Simulation summary

amorphous oxide with a metal composition of In:Ga:Zn = 1:4:1, O atom (bonded to 3 Ga; 3.04 Å from the defect) at an O vacancy holding one H (charge +1; as H on metal; the missing O was bonded to 1 In and 3 Ga; nearest metals Ga at 1.9 Å, Ga at 2.1 Å, Ga at 2.5 Å, In at 2.5 Å and Ga at 3.2 Å) / r2SCAN (remark: not checked against measurements; a learned potential made the glass; without the cell's charged background, about 0.2 eV higher per unit of positive charge; with the core hole its sign may differ) / initial-state contribution to the O 1s binding energy shift from the average over O atoms in the defect-free film 0.74 eV / O 1s binding energy shift in the initial-state approximation, relative to the same atom without the defect 0.24 eV
amorphous oxide of In and Zn in the atomic ratio 1:1, O atom (bonded to 1 In and 3 Zn; 3.10 Å from the defect) at an O vacancy with one H 2.3 Å away (charge -1; as H on metal; the missing O was bonded to 1 In and 3 Zn; the metals nearest to the vacant site are In at 1.5 Å, Zn at 1.7 Å, Zn at 1.9 Å, Zn at 2.4 Å and Zn at 3.4 Å) / LAK on r2SCAN geometries (remark: such values missed their lab check; a learned potential made the glass; it may ionize in a larger cell; metals trap two of the electrons, and in HSE06 such forms are almost never as stable as charge +1) / ¹⁷O QCC (C_Q) -2.21 MHz